Simulation summary

Task: estimate the DFT (PBEsol) result for Ge1 Si5 in Pm.
Answer: electron band mass 0.32 m₀